| compound | case | method | remark | log10[uptake rate on Ru(0001) / uptake rate on SiO2] at 150 °C |
|---|---|---|---|---|
| clean Ru(0001) surface versus an a-SiO2 surface with 4.1 OH groups per nm² | initial uptake of tricarbonyl(trimethylenemethane)ruthenium after the inhibitor thiophene (100 Pa; a full layer wherever it stays), precursor at 10 Pa | transition-state theory on r2SCAN+rVV10 (no better than guessing on published processes) | this method missed its lab check on sticking probabilities; first steps on ideal surfaces, not a film's selectivity; one patch of a glass that a learned potential made; the reference surface relaxed to a lower form; the slab has a lower form; this approach missed its lab check on selectivity; uptake on Ru(0001) may be too high | 5.6 |